Calculated properties

compound  space group  theory  result  experiment
YIn2  #141  r2SCAN meta-GGA  interband imaginary permittivity ε″ at 0.5 eV 89; interband imaginary permittivity ε″ at 0.75 eV 62; interband imaginary permittivity ε″ at 1 eV 48; interband imaginary permittivity ε″ at 1.25 eV 30; interband imaginary permittivity ε″ at 1.5 eV 27; interband imaginary permittivity ε″ at 2 eV 23  -
CsSc(SO4)2  #164  r2SCAN shifted to the HSE06 gap  n∞ 1.57; high-frequency relative permittivity 2.45; real refractive index (589 nm) 1.58; birefringence Δn at long wavelengths 0.003; 589 nm birefringence 0.002; Abbe coefficient 58  CsSc(SO4)2 (trigonal, anhydrous alum type, P321): refractive index 1.563 (single crystal, at 589 nm, along c)
C12H16ClN3O2S  #2  r2SCAN+rVV10  average volume per atom 9.4 A^3/atom  -
Ca6AuGa5  #65  r2SCAN meta-GGA  elastic constant C11 85.8 GPa; elastic constant C12 9.4 GPa; elastic constant C13 38.8 GPa; elastic constant C22 88.4 GPa; elastic constant C23 33.9 GPa; elastic constant C33 59.8 GPa  -
Y3In  #194  r2SCAN meta-GGA  number of electrons in occupied 4d states per Y atom 2.0; band center ε_4d − EF of occupied Y states -1.19 eV; number of electrons in occupied 5s states per In atom 1.2; band center ε_5s − EF of occupied In states -5.67 eV; number of electrons in occupied 5p states per In atom 2.6; band center ε_5p − EF of occupied In states -1.67 eV  -
TaNb3Ga2C2  #156  r2SCAN meta-GGA  resistivity × MFP, worst axis 29.8 ×10⁻¹⁶ Ω m²  -
WO2F2  #63  r2SCAN+rVV10  elastic constant C44 30.7 GPa; elastic constant C55 33.0 GPa; elastic constant C66 51.8 GPa  -
CaPdP  I41md  r2SCAN meta-GGA  interband imaginary permittivity ε″ at 3 eV 7.6; interband imaginary permittivity ε″ at 5 eV 5.4  -
Nb2W4Si5  Ibam  r2SCAN meta-GGA  electric field gradient (EFG) Vzz at niobium nuclei 2.26 ×10²¹ V/m²; Nb-site field-gradient asymmetry parameter 0.34; magnitude of CQ(Nb) 17.5 MHz; highest Nb NQR frequency 2.89 MHz  -
LaBi5O9  #8  r2SCAN meta-GGA  electric field gradient (EFG) Vzz at lanthanum nuclei 6.20 ×10²¹ V/m²; La-site field-gradient asymmetry parameter 0.20; magnitude of CQ(La) 30.9 MHz; highest La NQR frequency 6.59 MHz  -
BiCuO2  #11  r2SCAN+rVV10 shifted to the HSE06 gap  n∞ 2.48; high-frequency relative permittivity 6.17; real refractive index (589 nm) 2.75; birefringence Δn at long wavelengths 0.194; 589 nm birefringence 0.418; lowest photon energy with direct absorption coefficient α_dir ≥ 1 μm⁻¹ 2.24 eV  -
MnV2O4  #88  r2SCAN+U  Pugh's ratio B/G 2.96; longitudinal wave speed cL 7.33 km s⁻¹; transverse sound velocity 3.54 km s⁻¹; Debye sound velocity vD 3.98 km s⁻¹; θ_Debye 531 K; κL,min 1.6 W/mK  -
Ce2I3Cl3  #174  r2SCAN+U  average Ce Bader charge 2.00 e; average I Bader charge -0.58 e; average Cl Bader charge -0.75 e  -
BaMg2Ag2In2  #166  r2SCAN meta-GGA  interband imaginary permittivity ε″ at 3 eV 12; interband imaginary permittivity ε″ at 5 eV 2.6  -
Cs3Ag2BaBr9  #164  r2SCAN+rVV10  E_form -1.44 eV per atom  -
SrLa2MgCo  #123  r2SCAN meta-GGA  net magnetization 0.00 Bohr magnetons per atom  -
Cs2CuHgBr6  #139  r2SCAN+U+rVV10  number of electrons in occupied 4p states per Br atom 5.6; occupied Br 4p band center relative to the valence band maximum -1.78 eV  -
Ti5CuZn4  #51  r2SCAN meta-GGA  elastic constant C11 228 GPa; elastic constant C12 69.7 GPa; elastic constant C13 60.2 GPa; elastic constant C22 161 GPa; elastic constant C23 107 GPa; elastic constant C33 184 GPa  -
AgPtF6  C2/c  r2SCAN meta-GGA  average volume per atom 13.5 A^3/atom  -
MnC4N6  P42/mnm  r2SCAN meta-GGA  m*_DOS (electrons) 4.4 m₀; Nc at room temperature 2.3e+20 per cm³; energy difference from the first conduction band to the next with the same spin 0.04 eV; hole effective mass 8.3 m₀; hole DOS mass mdh 14 m₀; VB effective density of states at room temperature 1.4e+21 per cm³  -
Y7Ru2Se2  #44  r2SCAN meta-GGA  mean atoms-in-molecules (AIM) basin volume for Y 19.2 Å3; mean atoms-in-molecules (AIM) basin volume for Ru 37.7 Å3; mean atoms-in-molecules (AIM) basin volume for Se 32.5 Å3  -
RbAm2Cl6  #162  r2SCAN+rVV10  calculated band gap including spin-orbit coupling 0.00 eV  -
WRh2Cu  I4/mmm  r2SCAN meta-GGA  modulus of rigidity 114 GPa; modulus of elasticity in tension 301 GPa; Poisson coefficient 0.32; D_calc 13.8 g/cm^3; bulk modulus B 279 GPa; universal anisotropy factor AU 0.93  -
YSc  #51  r2SCAN meta-GGA  electric field gradient (EFG) Vzz at yttrium nuclei -0.91 ×10²¹ V/m²; Y-site field-gradient asymmetry parameter 0.46; electric field gradient (EFG) Vzz at scandium nuclei -0.03 ×10²¹ V/m²  -
Zr2TaPt  #123  r2SCAN meta-GGA  number of electrons in occupied 4d states per Zr atom 3.1; band center ε_4d − EF of occupied Zr states -2.12 eV; number of electrons in occupied 5d states per Ta atom 4.0; band center ε_5d − EF of occupied Ta states -1.44 eV; number of electrons in occupied 5d states per Pt atom 8.9; band center ε_5d − EF of occupied Pt states -4.02 eV  -
Cu2C2N3H2Br2  #15  HSE06 hybrid DFT  maximum absolute local magnetic moment on Cu (atomic-sphere integration) 0.64 μ_B  -
V4Mn3Ni  #47  r2SCAN meta-GGA  shortest V–Ni bond length 2.53 Å; shortest V–Mn bond length 2.54 Å  -
Cs2Li2TiO4  #2  HSE06 hybrid DFT  calculated energy gap 5.58 eV  -
HgI2Cl  #1  r2SCAN+rVV10  calculated smallest direct gap 2.13 eV; calculated band gap including spin-orbit coupling 1.79 eV  -
Pb2CoTeO6  #148  r2SCAN+U shifted to the HSE06 gap  n∞ 2.28; high-frequency relative permittivity 5.20; real refractive index (589 nm) 2.36; birefringence Δn at long wavelengths 0.009; 589 nm birefringence 0.012; Abbe coefficient 23  -
V2O3F3  #1  r2SCAN+U  m*_DOS (electrons) 8.9 m₀; Nc at room temperature 6.6e+20 per cm³; energy difference from the first conduction band to the next with the same spin 0.01 eV; hole effective mass 29 m₀; hole DOS mass mdh 14 m₀; VB effective density of states at room temperature 1.3e+21 per cm³  -
Mg3Ru2PtSn3  #189  r2SCAN meta-GGA  number of electrons in occupied 4d states per Ru atom 7.8; band center ε_4d − EF of occupied Ru states -1.88 eV; number of electrons in occupied 5d states per Pt atom 9.4; band center ε_5d − EF of occupied Pt states -3.61 eV; number of electrons in occupied 5s states per Sn atom 1.5; band center ε_5s − EF of occupied Sn states -7.92 eV  -